Task: estimate the DFT-LDA result for the (10-10) surface of La3BiSe2 (P-3m1) (7.6 Å film) (remark: doubtful).
Answer: density of states within about 0.2 eV of the Fermi level 0.659 states/eV per atom

Q: What does r²SCAN+SOC give for the (11-20) facet of La2RhSe (R-3m, #166) (film thickness 4.1 Å) (remark: doubtful: the average over energy may be far from the value at the Fermi level itself, and can even change the other way)?
A: The density of states within about 0.2 eV of the Fermi level is 0.711 states/eV per atom.

Q: What does DFT-LDA give for CaNbIr2Al (I-4m2, #119)?
A: The density of states within about 0.2 eV of the Fermi level is 0.831 states/eV per atom.

Task: estimate the GGA-PBEsol result for the (100) facet of Zr2WGe2 (P4/mbm, #127) (film thickness 6.8 Å).
Answer: density of states within about 0.2 eV of the Fermi level 0.930 states/eV per atom

Q: What does r²SCAN give for the (110) facet of Sc4AsSe4 (I4/m, #87) (film thickness 12.0 Å)?
A: The density of states within about 0.2 eV of the Fermi level is 0.315 states/eV per atom.

Q: What does vdW-DF2 give for the (100) facet of Pt2PdB (Cmcm, #63) (film thickness 8.4 Å)?
A: The density of states within about 0.2 eV of the Fermi level is 0.543 states/eV per atom.

Q: What does DFT-LDA give for In3Se (R-3m, #166)?
A: The density of states within about 0.2 eV of the Fermi level is 0.380 states/eV per atom and the mean Fermi velocity is 9.292 10⁵ m/s.

Q: What does HSE give for the (110) surface of IrGe2 (Fm-3m) (4.2 Å film)?
A: The density of states within about 0.2 eV of the Fermi level is 0.351 states/eV per atom.

Task: estimate the r²SCAN result for the (001) surface of MoSn2O6 (P42/mnm) (19.4 Å film).
Answer: density of states within about 0.2 eV of the Fermi level 0.103 states/eV per atom, spin polarisation near the Fermi level 56.46 % and largest spin moment on one atom 1.214 μB

Task: estimate the MVS result for Nb3MoCN2 (Immm, #71).
Answer: density of states within about 0.2 eV of the Fermi level 0.375 states/eV per atom

Task: estimate the BEEF-vdW result for TmPd2Si2 (I4/mmm).
Answer: density of states within about 0.2 eV of the Fermi level 1.752 states/eV per atom, spin polarisation near the Fermi level -68.81 % and largest spin moment on one atom 1.370 μB

Q: What does HSE give for the (010) facet of Cs2PdAuO4 (Amm2, #38) (film thickness 7.8 Å)?
A: The density of states within about 0.2 eV of the Fermi level is 0.288 states/eV per atom.

Q: What does GGA-PBEsol give for the (100) surface of BaScSi (P4/nmm) (7.2 Å film)?
A: The density of states within about 0.2 eV of the Fermi level is 1.315 states/eV per atom.

Q: What does r²SCAN give for the (110) facet of ZnAl (P4/mmm, #123) (film thickness 6.0 Å)?
A: The density of states within about 0.2 eV of the Fermi level is 0.414 states/eV per atom.

Q: What does r²SCAN-L give for the (010) facet of Ba2In (Pnma, #62) (film thickness 11.7 Å)?
A: The density of states within about 0.2 eV of the Fermi level is 0.984 states/eV per atom.

Q: What does BEEF-vdW give for the (11-20) facet of AuSnAs (P3m1, #156) (film thickness 9.8 Å)?
A: The density of states within about 0.2 eV of the Fermi level is 0.565 states/eV per atom.